crystal & symmetry & functional & remark & density of electronic states g(E) within roughly 0.4 eV on either side of the Fermi level [states/eV per atom] \\
\hline
rock-salt ScS & Fm-3m & r2SCAN-L & - & 0.555 \\
Au$_4$Zn$_3$In & Pmma & GGA-PBEsol & doubtful & 0.242 \\